With r2SCAN+rVV10 on rev-vdW-DF2 geometries, we obtain for an ordered monolayer of the thiol C8H18S (R-SH → RS* + H*, R = octyl, H* on a surface anion) on pristine (0001) surface of hexagonal La2O3 (surface density 2.99 molecules per nm², 2 in each cell) (remark: not checked against measurements; includes a rearrangement of the surface) a reaction energy per molecule (from the uncoated surface and the gas, negative if favourable) of -1.81 eV.
With r2SCAN molecular dynamics, we obtain for one impact of a neutral 50 eV Ar atom on reconstructed bare β-Si3N4(0001) (impact at θi = 30°, aimed 0.99 Å off N lying 1.7 Å below the top and 1.98 Å off Si lying 1.9 Å below the top, slab held at 0 K, depths counted downward from the highest host atom, negative above it) (remark: one trajectory, not a mean) a kinetic energy of the slab (at 257.7 fs) of 7.90 eV and a kinetic energy of the slab (at 422.7 fs) of 6.11 eV.
Calculations on a Zr atom (in Cl3Zr; bonded to 3 Cl, and to 2 O of the surface) of reacted ZrCl4 (split into Cl3HOZr (with OH from the slab, on O) and Cl (on Ge)) on Ge(100)-(2×1), with one OH and one H on each dimer, and every OH on the same side of the row (coverage 0.78 per nm²) with r2SCAN ΔSCF on r2SCAN+rVV10 geometries (remark: its lab check passed, but had no case like this; its calibration, in a metal, may not carry over; other products may be lower; less sure, as electrons probably drifted into a level that the hole pulls down; less sure for a transition metal in a compound) yield a core-level Zr 3d5/2 binding energy (from the vacuum level of the adsorbate-free surface, calibrated to one measured line) of 186.84 eV.
With r2SCAN+rVV10, we obtain for the band of the bend of CH bonded to two C (mixed with the bend of CH bonded to two C and Cu; bend of NH bonded to C and two Cu; the 2nd highest in wavenumber of 8 such; one mode per cell) at the reacting site after the step aniline → NHPh* + H* (aniline dissociates at a bond to H) on clean (111) surface of copper (0.9 nm² surface cell) (remark: not checked against measurements; the product may have lower forms) an infrared intensity (per cell, field normal to the surface) of 1.1 km/mol.
With r²SCAN, we obtain for an O atom (bonded to 1 Ga and 2 Zn; 3.10 Å from the defect) at an O vacancy (charge 0; the missing O was bonded to 2 Ga and 2 Zn; nearest metals Ga at 1.5 Å, Zn at 1.5 Å, Ga at 1.9 Å, Zn at 2.9 Å and Ga at 3.5 Å) in Ga-Zn-O in the amorphous phase (Ga:Zn at. ratio 1:2) (remark: not checked against measurements; a learned potential made the glass; with the core hole its sign may differ) an initial-state O 1s binding-energy shift (relative to its element's mean in the defect-free film) of -0.45 eV and an initial-state O 1s binding-energy shift (relative to the same atom without the defect) of 0.06 eV.
Calculations on a nearest-neighbor Sn_In–O_P pair in zinc blende indium phosphide (q = 0) with r²SCAN yield a Bader charge of In (mean over 3 atoms 2.7 Å from the defect's centre) of 1.01 e, a Bader charge of P (mean over 3 atoms 3.6 Å from the defect's centre) of -0.85 e, a Bader charge of P (mean over 5 atoms 4.1 Å from the defect's centre) of -0.83 e, a Bader charge of In (mean over 5 atoms 4.5 Å from the defect's centre) of 0.82 e and a Bader charge of P (mean over 3 atoms 4.8 Å from the defect's centre) of -0.82 e.
With rev-vdW-DF2//r2SCAN+rVV10, we obtain for the etch step (*Si)Ge(OH)3 + H2O(g) → *SiH + Ge(OH)4(g) (H2O breaking the last Ge-Si back bond; once the site has reacted with 2 H2O) on (2×1) Si0.5Ge0.5(100) with one hydrogen atom chemisorbed on each atom of the surface dimers (at the germanium atom originally bound to oxygen at 1.78, 1.79 and 1.80 Å and to silicon at 2.39 Å, with the 2.39 Å bond being cleaved, 1.22 nm² slab model) (remark: r2SCAN+rVV10 missed its lab check on barriers; a lower path may exist; one random arrangement of the alloy) an activation barrier (from the adsorbed state) of 1.91 eV and a transition-state energy (relative to the separated reactants) of 1.47 eV.
Calculations on the reaction Sb(CH3)3(g) → Sb(CH3)2* + CH3* (dissociative adsorption; Sb(CH3)2 goes to the As atom and CH3 to the Ga atom) at two top atoms that face each other across a trough (bare Ga and bare As) on clean GaAs(110) (1.35 nm² cell) with ωB97M-V//r2SCAN+rVV10 (remark: not checked against measurements) yield an adsorption energy before reaction (negative if bound) of -1.18 eV and a reaction energy (from the separated reactants to the product) of -0.74 eV.
With DD-RSH-CAM, we obtain for Gd on Ta's site in Ta3N5 (space group Cmcm) (on the 4c site with 6 N neighbours at a mean 2.08 Å) (remark: this charge state isn't settled) a distance from the Gd atom to its nearest neighbour, N (charge +2) of 2.31 Å, a displacement of the Gd atom from the lattice site (charge +2) of 0.30 Å, a distance from the Gd atom to its nearest neighbour, N (charge +1) of 2.30 Å, a displacement of the Gd atom from the lattice site (charge +1) of 0.27 Å, a distance from the Gd atom to its nearest neighbour, N (charge -2) of 2.21 Å and a displacement of the Gd atom from the lattice site (charge -2) of 0.02 Å.
Calculations on Mg on In's site next to Zn on In's site in bixbyite In2O3 (space group Ia-3) (charge -1, spin 1/2, on the In site with 6 O at a mean 2.18 Å and the In site with 6 O at a mean 2.19 Å, about C1 symmetry, nucleus: In with 6 O at 2.15 to 2.20 Å, 2.17 Å from the atom with the most spin) with r2SCAN on HSE06 geometries (remark: this charge is never the stable one) yield a quadrupole coupling eQVzz/h of ¹¹⁵In of -113 MHz and a net spin on the atom (in its Voronoi cell) of -0.009 electrons.
With PBEsol on HSE06 geometries, we obtain for Mn on Zn's site in wurtzite ZnO (space group P63mc) (charge 0, spin 5/2, about C3v symmetry, nucleus: Mn with 4 O at 2.03 to 2.04 Å, part of the defect and with the most spin) (remark: transition-metal guests' couplings missed their lab check; the orbital term is left out, and may be large) an isotropic ⁵⁵Mn hyperfine coupling a of -110 MHz and an axial ⁵⁵Mn hyperfine coupling b (A∥ = a + 2b) of 0.12 MHz.
Calculations on IrAl (CsCl prototype), Σ3 (112)[1-10] symmetric tilt grain boundary, S on Al site (solute at the Al site with the most free volume, 1 atom per 0.88 nm²) with r²SCAN (remark: not checked against measurements) yield a segregation energy from a substitutional site in bulk IrAl (negative if bound) of -0.84 eV.
Calculations on an In atom (bonded to 6 O; 3.84 Å from the defect) at an O vacancy holding one H (charge -1; as H on metal; the missing O was bonded to 2 In and 1 Ga; nearest metals Ga at 1.7 Å, In at 1.8 Å, In at 2.2 Å, Ga at 3.1 Å and Ga at 3.4 Å) in non-crystalline In–Ga–Zn oxide with [In]:[Ga]:[Zn] = 3:2:1 with LAK on r2SCAN geometries (remark: such values missed their lab check, which had only other elements; a learned potential made the glass; it may ionize in a larger cell; metals trap two of the electrons, and in HSE06 such forms are almost never as stable as charge +1) yield a quadrupole coupling C_Q of ¹¹⁵In of -130 MHz.
Calculations on a Zn atom (neighbours O at 1.88, 1.90 and 2.03 Å; H at 1.65 Å; nearest metal Zn at 2.90 Å; 1.65 Å from the defect) at an O vacancy holding one H (charge +1; as H on metal; the missing O was bonded to 1 In and 2 Zn; nearest metals Zn at 1.8 Å, In at 2.1 Å, Zn at 2.4 Å, Zn at 3.4 Å and Zn at 3.5 Å) in In-Zn-O in the amorphous phase (In:Zn at. ratio 1:1) with r2SCAN ΔSCF (remark: not checked against measurements; a learned potential made the glass; the structure isn't a minimum in HSE06; without the cell's charged background, about 0.2 eV higher per unit of positive charge) yield a core-level Zn 2p binding-energy shift (relative to its element's mean in the defect-free film) of 0.35 eV.
With GGA-PBEsol, we obtain for wurtzite AlN co-doped with Zn (16.7% of cation sites) and Si (16.7% of cation sites) ((0001) film, +3% biaxial strain, one Al32Zn8Si8N48 SQS, lowest-barrier unconstrained switching path found, 48 f.u.) (remark: not checked against measurements) a switching barrier of 75.4 meV per formula unit.
Calculations on a nearest-neighbor Sc_Hf–C_O pair in baddeleyite-type hafnium oxide (charge +2, spin 1/2, on the O site with 3 Hf at a mean 2.08 Å, about C1 symmetry, nucleus: O with 4 Hf at 2.11 to 2.29 Å, 2.54 Å from the atom with the most spin) with HSE yield a net p spin on the atom (in its PAW sphere) of 0.011 electrons.
Calculations on C6H4N3⁻ binding to [Ir(H2O)6]³⁺ in water (giving [Ir(C6H5N3)(OH)(H2O)4]²⁺ + H2O) (ligand, in any protonation state: benzotriazole) with PBE0-D3(BJ)/SMD//B3LYP-D4 with no outer waters (remark: the same calculation in ωB97M-V/SMD missed its lab check; the method's mean absolute error on like measurements is 10.0 log units) yield a log10 of the binding constant at 25 °C of 26.5.
With rev-vdW-DF2 with HSE06 band edges, we obtain for interstitial Ti in rock-salt PbSe (space group Fm-3m) (with the pure elements as reservoirs) (remark: a lower state may be missing; not checked against measurements) a formation energy with Fermi level in mid gap of -0.04 eV and a most stable charge with Fermi level in mid gap of 4 e.
Calculations on N_O in trigonal yttrium oxyfluoride (Δμi = 0 for all elements, relative to the elemental phases) with rev-vdW-DF2 with HSE06 band edges (remark: not checked against measurements) yield a formation energy with Fermi level in mid gap of 4.93 eV and a most stable charge with Fermi level in mid gap of -1 e.
Calculations on a near-interface indium vacancy at the Al2O3/In0.5Ga0.5As(001) interface with cation termination (9.3 Å into the In0.5Ga0.5As from interface 2, the lower cation-terminated (001) face of In0.5Ga0.5As against Al2O3, at a site bonded to 4 As) with r²SCAN (remark: one site in one model; a metastable level in HSE06; the same calculation in HSE06 missed its lab check) yield a transition level above valence band of In0.5Ga0.5As (-1/-2) of 0.18 eV.
Calculations on adsorbed CCF on Ir(100) with RPBE//rev-vdW-DF2 (remark: the same calculation in rev-vdW-DF2 missed its lab check) yield a formation energy (against CH4(g), HF(g) and H2(g)) of 3.41 eV.
With PBE0-D3(BJ)/SMD//B3LYP-D4, we obtain for the aqueous cleavage of the Si-Ge bond of Si(GeH3)(OH)2-GeH3 (a cluster model of SiGe) by OH⁻ (4 further explicit waters, etchant at 1 mol/L, associative path) (remark: this method missed its lab check) a Gibbs energy of the reactant complex relative to the separated reactants (25 °C) of -23.7 kJ/mol, a Gibbs energy of the first transition state relative to the separated reactants (Si-O forms, 25 °C) of 38.5 kJ/mol, a Gibbs energy of the first intermediate relative to the separated reactants (adduct, 25 °C) of 7.8 kJ/mol, a Gibbs energy of the second intermediate relative to the separated reactants (with the bond broken and a new group on the center, 25 °C) of -36.5 kJ/mol, a Gibbs energy of the third transition state relative to the separated reactants (H transfer, 25 °C) of -28.2 kJ/mol and a Gibbs energy of the product complex relative to the separated reactants (25 °C) of -95.4 kJ/mol.
Calculations on an ordered monolayer of the thiol C6H6S (R-SH → RS* + H*, R = phenyl, H* on a surface anion) on bare RuO2(110) (2.55 molecules per nm², 1 per cell) with BEEF-vdW on rev-vdW-DF2 geometries (remark: this kind of calculation missed its lab check; r2SCAN+rVV10's magnetism here may be an artefact; such changes were mostly too negative; without spin, though the layer may be magnetic) yield a change in work function on coating of -1.12 eV.
Calculations on a Ga atom (neighbours O at 1.82, 1.83, 1.86 and 1.88 Å; nearest metal Ga at 2.82 Å; 1.96 Å from the defect) at an O vacancy (charge +2; the missing O was bonded to 3 Ga; nearest metals Ga at 2.0 Å, Ga at 2.1 Å, Ga at 2.7 Å, Ga at 2.7 Å and Zn at 3.2 Å) in Ga-Zn-O in the amorphous phase (Ga:Zn at. ratio 5:1) with r²SCAN (remark: such values missed their lab check; a learned potential made the glass) yield a quadrupole coupling C_Q of ⁷¹Ga of -20.5 MHz and a field-gradient asymmetry η of 0.76.